{"formula": "CaF2-type PtGa2", "case": "(111)-oriented single crystal, current in the (111) plane at 90° to [10-1], completely diffuse boundary scattering at the surfaces", "xc": "r²SCAN + a Boltzmann size-effect model", "remark": "not checked against measurements; its bulk resistivity comes from a calculation that missed its lab check", "ρ(295 K) of a square wire, w = h = 5 nm [uOhm cm]": 25.8, "ρ(295 K) of a square wire, w = h = 10 nm [uOhm cm]": 18.0, "ρ(295 K) of a square wire, w = h = 20 nm [uOhm cm]": 14.2}
{"formula": "monoclinic hafnium oxide", "sg": "P21/c", "case": "substitutional aluminum on the hafnium site (AlHf), q = 0, S = 1/2, approximately C1 symmetry", "xc": "PBEsol on HSE06 geometries", "remark": "a lower, rearranged state exists", "sum of Al atomic spin populations [electrons]": -0.01, "sum of Hf atomic spin populations [electrons]": -0.03, "sum of O atomic spin populations [electrons]": 1.04}
{"formula": "the gas-phase abstraction Pt(CH3)2(cod) + OH → Pt(CH2)(CH3)(cod) + H2O", "case": "cod: 1,5-cyclooctadiene", "xc": "ωB97M-V//ωB97X-D3(BJ)", "remark": "this method missed its lab check on transition metals' reaction enthalpies", "enthalpy change from reactants to products at 298 K [kJ mol⁻¹]": -84.7, "Gibbs free energy of reaction at 100 °C and 1 bar [kJ mol⁻¹]": -89.6, "Gibbs free energy of reaction at 200 °C and 1 bar [kJ mol⁻¹]": -91.0, "Gibbs free energy of reaction at 300 °C and 1 bar [kJ mol⁻¹]": -92.5, "Gibbs free energy of reaction at 400 °C and 1 bar [kJ mol⁻¹]": -94.0}
{"formula": "gaseous Fe(CO)3(NMe3)", "case": "name: tricarbonyl(trimethylamine)iron", "xc": "ωB97M-V//ωB97X-D3(BJ)", "remark": "spin-contaminated", "Fe 3d component of the MO hosting the attached electron after geometry relaxation of the anion [%]": 57, "C 2p component of the MO hosting the attached electron after geometry relaxation of the anion [%]": 22, "O 2p component of the MO hosting the attached electron after geometry relaxation of the anion [%]": 11, "excess-electron MO fraction outside the free atoms' occupied AO shells (optimized anion) [%]": 5, "root-mean-square radius of the excess electron's orbital at the optimized anion geometry [Å]": 1.7}
{"formula": "copper (Cu)", "sg": "Fm-3m", "case": "Ru_Cu at the unstable stacking fault along the 1/6[11-2] slip path on (111)", "xc": "PBEsol on r²SCAN geometries", "remark": "not checked against measurements", "E_seg at the site nearest the fault plane, negative for binding [eV]": 0.017, "segregation energy at the lowest-energy site near the fault (negative = bound) [eV]": -0.009}
{"formula": "gaseous ZrCl3(NC4H8)⁻", "case": "doublet, anion of: trichloro(pyrrolidino)zirconium", "xc": "ωB97X-D3(BJ)", "maximum Cl-Zr-N angle [°]": 128}
{"formula": "gas-phase dissociative ionization e⁻ + CrO2HEt → Cr(O)HEt + O⁺ + 2 e⁻", "xc": "CCSD(T)//ωB97X-D3(BJ)", "remark": "not checked against measurements; some of this molecule's thresholds have a large triples correction", "thermodynamic energy threshold E_thr at 0 K [eV]": 19.29}
{"formula": "H-precovered 4H-SiC(000-1) surface with bilayer steps, bare only where the reaction needs open sites", "case": "reaction C3H8(g) → CH(CH3)2* + H* (dissociative adsorption; CH(CH3)2 goes to the Si atom and H to the C atom) at an atom of a step's edge and a top atom bonded to it (bare Si and bare C), 2.62 nm² surface cell", "xc": "r²SCAN+rVV10", "Bader charge of the reacting Si atom at the transition state [e]": 2.77, "Bader charge of the reacting H atom at the transition state [e]": 0.13}
{"formula": "AsH3 on (2×1) Si0.5Ge0.5(100) with the dimer dangling bonds saturated by chlorine, one Cl per dimer atom", "case": "undissociated, 0.82 molecules/nm²", "xc": "r²SCAN+rVV10", "remark": "one random arrangement of the alloy", "adsorbate charge state from Bader charge analysis (net charge, electron gain negative) [e]": 0.02, "ΔE_vac on adsorption [eV]": 0.00}
{"formula": "bare molybdenum(110)", "case": "reaction Ru(EtCp)2 → C14H17Ru* + H* (by C-H scission; Ru(EtCp)2 = bis(ethylcyclopentadienyl)ruthenium) at a full inhibitor layer of butanethiol (bound by BuSH → C4H9S* + ½ H2; 5.9 per nm²), less one molecule per cell,, 1.54 nm² supercell", "xc": "r²SCAN+rVV10", "remark": "an unconfirmed saddle; the inhibitors move aside, over an unknown barrier", "C–H distance between the reacting atoms in the transition state [Å]": 1.60, "H–Mo distance between the reacting atoms in the transition state [Å]": 2.12, "C–Mo distance between the reacting atoms in the transition state [Å]": 2.51}
{"formula": "an isolated pair of neutral I and Lu atoms", "case": "lowest electronic state found, the interaction energy over the bare nuclei's repulsion", "xc": "scalar-relativistic r²SCAN", "remark": "not checked against measurements", "screening function at an interatomic distance of 1.5 Å": 0.00111, "screening function at an interatomic distance of 1.6 Å": 0.000799, "screening function at an interatomic distance of 1.8 Å": 0.000358, "screening function at an interatomic distance of 2 Å": 9.52e-05, "screening function at an interatomic distance of 2.2 Å": -5.98e-05, "screening function at an interatomic distance of 2.4 Å": -0.000148}
{"formula": "monoclinic zirconia", "case": "substitutional magnesium on the zirconium site (MgZr), in the q = -2 charge state", "xc": "DFT-r2SCAN", "nearest-neighbor Mg–O distance [Å]": 2.03, "spring constant for stretching between magnesium and the closest oxygen atom [eV/Å²]": 3.0, "distance between Mg and its 2nd closest neighboring O atom [Å]": 2.09, "radial Mg–O force constant kr (2nd closest neighbouring O atom) [eV/Å²]": 1.2, "3rd shortest Mg–O interatomic distance [Å]": 2.15, "Mg–O stretching force constant for the 3rd nearest O atom [eV/Å²]": 0.4}
{"formula": "amorphous InGaZnO4 of low density (5.53 g/cm³)", "case": "In atom (neighbours O at 2.07, 2.07, 2.11, 2.28, 2.39 and 2.48 Å; nearest metal Zn at 3.10 Å), defect-free, quenched sample 8", "xc": "HSE06 ΔSCF on r²SCAN geometries", "remark": "not checked against measurements; a learned potential made the glass", "EB(In 3d) − ⟨EB(In 3d, defect-free film)⟩ [eV]": -0.19}
{"formula": "AsOBr + O channel of gas-phase AsO2Br dissociation", "xc": "r²SCAN-D4//ωB97X-D3(BJ)", "remark": "not checked against measurements", "bond cleavage energy at 0 K [eV]": 3.01}
{"formula": "the gas-phase reaction Ta(tBu)F4 → TaHF4 + Me2C=CH2", "xc": "ωB97M(2)//PBE0-D3(BJ)", "remark": "not checked against measurements", "one-step activation enthalpy at 298 K [kJ mol⁻¹]": 134.9}
{"formula": "amorphous In-Ga-Zn oxide (In:Ga:Zn = 4:2:3)", "case": "Zn atom (bonded to 4 O at 1.91 to 2.08 Å), defect-free, quenched sample 5", "xc": "HSE06 on r²SCAN geometries", "remark": "such values missed their lab check; a learned potential made the glass", "⁶⁷Zn quadrupole coupling constant (C_Q) [MHz]": -20.1}
{"formula": "zinc-blende gallium arsenide", "sg": "F-43m", "case": "substitutional cobalt on the gallium site (CoGa)", "xc": "DFT-HSE06", "remark": "this method missed its lab check", "highest stable charge state [e]": 0.00, "lowest stable charge state [e]": -1}
{"formula": "reaction RhO(chd)* → Rh(chd)* + O* on Rh(211)", "case": "chd: 1,3-cyclohexadiene", "xc": "harmonic transition-state theory on RPBE//rev-vdW-DF2", "log10(kf/s⁻¹) at 200 °C": 10.7, "log10(kf/s⁻¹) at 300 °C": 11.0, "log10(kf/s⁻¹) at 400 °C": 11.3, "log10 of the reverse reaction rate per site in s⁻¹ at unit coverages and 300 °C": 6.9}
{"formula": "MoFCl + F channel of gas-phase MoF2Cl dissociation", "xc": "PBE0-D3(BJ)//ωB97X-D3(BJ)", "remark": "not checked against measurements", "bond cleavage energy at 0 K [eV]": 5.22}
{"formula": "isolated neutral Sb–Xe atom pair", "case": "in the lowest electronic state located", "xc": "scalar-relativistic r²SCAN", "energy of the HOMO with the atoms 2.4 Å apart [eV]": -3.81, "energy of the HOMO with the atoms 2.6 Å apart [eV]": -3.88, "energy of the HOMO with the atoms 2.8 Å apart [eV]": -3.99, "energy of the HOMO with the atoms 3 Å apart [eV]": -4.50, "energy of the HOMO with the atoms 3.25 Å apart [eV]": -4.98, "energy of the HOMO with the atoms 3.5 Å apart [eV]": -5.32}
{"formula": "interstitial H near the interface of SiO2 on Si0.75Ge0.25(001) strained to Si", "case": "0.4 Å into the amorphous SiO2 from interface 1, bonded to 1 Si at charge +1, bonded to 1 Si at charge -1, Fermi level at the VBM of Si0.75Ge0.25, against H2 molecules", "xc": "HISS", "remark": "one site in one model; not checked against measurements", "formation energy of the defect with charge q = +1 [eV]": -0.53}
{"formula": "the reaction SiH2OC(CH3)(CHC(CH3)(O))* → SiHOC(CH3)(CHC(CH3)(O))* + H* on Ru(0001)", "xc": "rev-vdW-DF2", "remark": "this method missed its lab check", "activation energy from the adsorbed reactant [eV]": 0.04}
{"formula": "a stack of amorphous SiO2 on amorphous InGaZnO4 (model 2)", "case": "interface 1", "xc": "DFT-HSE06", "remark": "one small model of the interface; this method missed its lab check", "VBO, E_VBM(a-InGaZnO4) − E_VBM(a-SiO2) [eV]": 1.47, "height of the amorphous SiO2 conduction band edge above that of amorphous InGaZnO4 [eV]": 3.38}
{"formula": "the reaction Al(CH3)2* → Al(CH3)* + CH3* on Al/Ni-terminated NiAl(110) precovered with 6.4 CH per nm²", "case": "0.94 nm² cell", "xc": "optB88-vdW//rev-vdW-DF2", "remark": "the same calculation in rev-vdW-DF2 missed its lab check on clean surfaces' barriers; the layer rearranges into a lower form than its reference; the layer has a lower arrangement that the search missed", "reverse barrier height, Eb,rev, from products at infinite separation on the surface [eV]": 0.11}